First-principles data

Formula; Symmetry; System; Functional; Remark; Result
Ba₂TiSnO₆; #123; -; MACE-MPA-0 (machine-learned potential); -; "elastic constant C44 92.22 GPa; Poisson's ratio (Hill average) 0.244; longitudinal speed of sound in a polycrystal 6.407 km/s; transverse speed of sound in a polycrystal 3.730 km/s; elastic Debye temperature 513.1 K"
ordered GaP₀.₅As₀.₅; #115; -; SevenNet-l3i5+D3(BJ) (machine-learned potential); -; "shear modulus (Hill average) 34.54 GPa; Young's modulus (Hill average) 89.29 GPa; elastic constant C11 125.3 GPa; elastic constant C12 31.32 GPa; elastic constant C13 56.86 GPa; elastic constant C33 104.7 GPa"
B₄C₂Ge; #160; at 3 GPa; GGA-PBE; -; calculated band gap 0.00 eV
ordered In₀.₆Al₀.₄P; #44; -; DFT-LDA; doubtful: it includes the strain energy of another functional's geometry; formation energy -0.37 eV/atom